First-principles data

| crystal | space group | system | functional | remark | result |
|---|---|---|---|---|---|
| Na2BiF6 | P42/mnm | - | r²SCAN | - | mean atomic volume 15 A^3/atom |
| P-3m1 Ge2Sb2Te5(0001) on Fm-3m PbSe(111) | - | - | r2SCAN+rVV10 with HSE06 band edges | this method missed its lab check | conduction-band offset (film minus the substrate) -0.23 eV |
| cadmium hexacyanoruthenate(II) (Cd2Ru(CN)6) | P-31m | at 300 K | r²SCAN | - | four-phonon scattering as a percentage of all scattering of heat-carrying phonons 12; percentage of lattice thermal conductivity from wave-like tunnelling 10 |
| TbS2 | P4/nmm | - | r²SCAN | - | daylight transmittance of a 10 nm film 70 % |